Calculated properties

r2SCAN predicts that Cu2 Gd1 Rb3 S4 (space group R-3m) has a largest atomic moment of 6.97 μB, a magnetisation of 0.00 T and a lead of parallel spins over the best other order of -2 meV per magnetic atom.
r2SCAN+rVV10 gives N1 Sr1 (space group C2/m) a density of 4.02 g/cm³, an energy above competing phases of -29 meV/atom and a cohesive energy of 4.11 eV/atom.
r2SCAN+U gives Mn2 O12 Pr1 Sb3 (space group P3) (remark: 4f moments left out; the magnetic order is undecided) a magnetic moment of 0.44 μB per atom.
PBE gives Sb4 Se3 (space group R-3m) a formation energy of -0.18 eV per atom.
G0W0 from r2SCAN predicts that ordered Sr0.5Ca0.5O (space group R-3m) has a calculated excess of the least direct gap over the band gap by G0W0, before the exciton of 0.28 eV.
r2SCAN gives ScHf3Ni2Si4 (space group Cm) a bulk modulus of 163 GPa.
r2SCAN gives Fe1 O3 Zn1 (space group P-1) a magnetic moment of 0.00 μB per atom.
PBE predicts that Ba2 Br1 Eu1 I5 (space group P1) has a density of 3.83 g/cm³, an energy above competing phases of 34 meV/atom and a cohesive energy of 3.33 eV/atom.